DFT results

Cd4HgSSe4 (Imm2, no. 44)
functional: HSE06 hybrid DFT
theoretical bandgap: 1.2 eV

PtRh3 (P4/mmm)
functional: PET-OMat-S (machine-learned potential)
formation energy: 0.0 eV per atom